Simulation summary

LaScSi<sub>2</sub> (space group Amm2, no. 38) by r2SCAN → formation energy -0.7 eV per atom
BInN<sub>2</sub> (space group P-4m2, no. 115) by PBEsol → formation energy -0.1 eV per atom
AlN<sub>4</sub>NbW<sub>2</sub> (space group P3m1, no. 156) by r2SCAN → formation energy -0.6 eV per atom
OS<sub>5</sub>W<sub>2</sub> (space group C2/m, no. 12) by PBEsol → formation energy -0.4 eV per atom
HfNi<sub>6</sub>Sn (space group P4/mmm, no. 123) by r2SCAN → formation energy -0.3 eV per atom
In<sub>4</sub>MgO<sub>8</sub>Zn (space group F-43m, no. 216) by PBEsol → formation energy -1.8 eV per atom
AuCl<sub>2</sub>IKRb<sub>3</sub> (space group Pm, no. 6) by PBEsol → formation energy -1.4 eV per atom
Co<sub>3</sub>TaTi<sub>4</sub> (space group P4/mmm, no. 123) by r2SCAN+rVV10 → formation energy -0.2 eV per atom
AsInO<sub>4</sub> (space group I-4, no. 82) by r2SCAN → formation energy -1.5 eV per atom; vs observed: AsInO4 (phase not stated): formation enthalpy -233.8 kcal/mol (298 K)
C<sub>3</sub>Si<sub>3</sub>Sn<sub>2</sub> (space group R3m, no. 160) by PBEsol → formation energy 1.1 eV per atom
Bi<sub>2</sub>Na<sub>2</sub>O<sub>2</sub>SSe (space group P4mm, no. 99) by HSE06+D3(BJ) (remark: doubtful: it includes the strain energy of another functional's geometry) → formation energy -1.0 eV per atom
BaLaAg2Sn2 (space group P-3m1) by MACE-MPA-0 (machine-learned potential) → formation energy -0.6 eV per atom
AlLuS<sub>6</sub>Y<sub>2</sub> (space group R3, no. 146) by LDA → formation energy -1.9 eV per atom
Mg<sub>4</sub>O<sub>3</sub>Te<sub>5</sub> (space group R3, no. 146) by LDA → formation energy -1.1 eV per atom
C<sub>2</sub>TaZr<sub>2</sub> (space group C2/c, no. 15) by OFR2 → formation energy -0.8 eV per atom
BeZn2Te3 (space group P3m1) by PBEsol → formation energy -0.4 eV per atom